GW (G0W0@PBE) predicts that YIn2N3 [Immm] has a calculated smallest valence-to-conduction band gap at the same k-point of 0.922 eV.
DFT-LDA predicts that MgSnSeTe [P-6m2] (at 1 gigapascals) has a N(E) within ~0.2 eV of EF of 0.523 states/eV per atom.